{"compound": "Ti at the Σ5 (210)[001] symmetric tilt grain boundary of Rh (fcc)", "system": "with 1.24 solute atoms per square nanometre", "method": "r²SCAN", "remark": "this method missed its lab check", "lowest segregation energy E_seg,min with respect to the most stable solute site in bulk Rh (negative if bound) [eV]": -0.07}